First-principles data

A palladium interstitial defect in zinc-blende GaP was studied in DD-RSH-CAM, where its minimum Pd–P interatomic distance in charge state 0 equals 2.39 Å.